PBE gives GePdPt3Si3 (space group Pm) an average distance from the Pd site to its 10 nearest neighbors of 2.724 angstrom. PBE gives Ge3Pd4Si (space group Pm) an average distance from the Pd site to its 10 nearest neighbors of 2.748 angstrom. PBEsol gives IrPdNi2Si4 (space group Pm) an average distance from the Pd site to its 10 nearest neighbors of 2.612 angstrom. PBEsol gives GePd2Si (space group P21/m) an average distance from the Pd site to its 10 nearest neighbors of 2.692 angstrom. PBE predicts that Ni3PdSi4 (space group Pm) has an average distance from the Pd site to its 10 nearest neighbors of 2.593 angstrom. PBEsol gives Ge2Ni3PdSi2 (space group Pm) an average distance from the Pd site to its 10 nearest neighbors of 2.604 angstrom. PBEsol gives Pt3PdGe2Si2 (space group Pm) an average distance from the Pd site to its 10 nearest neighbors of 2.694 angstrom. r2SCAN gives PdSiW (space group Cm) an average distance from the Pd site to its 10 nearest neighbors of 2.746 angstrom. r2SCAN gives NiPdPt2Si4 (space group Pm) an average distance from the Pd site to its 10 nearest neighbors of 2.634 angstrom.